Calculated properties

In4B3P6Sb (No. 160)
functional: r2SCAN
density: 4.616 g/cm³
mean distance to the nearest neighbour: 2.266 Å
lattice constant a: 3.841 Å
lattice constant c: 67.53 Å
mean distance from the B site to its 4 nearest neighbours: 2.246 Å

Po3As2 (No. 166)
functional: r2SCAN+D3(BJ)
density: 8.690 g/cm³
mean distance to the nearest neighbour: 2.954 Å
lattice constant a: 4.190 Å
lattice constant c: 29.28 Å
mean distance from the As site to its 6 nearest neighbours: 2.993 Å

Sb (Imma)
functional: rev-vdW-DF2
density: 6.543 g/cm³
mean distance to the nearest neighbour: 2.917 Å
lattice constant a: 4.323 Å
lattice constant b: 6.259 Å
lattice constant c: 4.568 Å
mean distance from the Sb site to its 3 nearest neighbours: 2.994 Å
measured: Sb (R-3m): density 6.69 g/cm³ (300 K)

PbSi6C3Ge4 (Imm2)
functional: r2SCAN
density: 4.668 g/cm³
mean distance to the nearest neighbour: 2.142 Å
lattice constant a: 3.289 Å
lattice constant b: 3.548 Å
lattice constant c: 42.81 Å
mean distance from the Pb site to its 2 nearest neighbours: 2.432 Å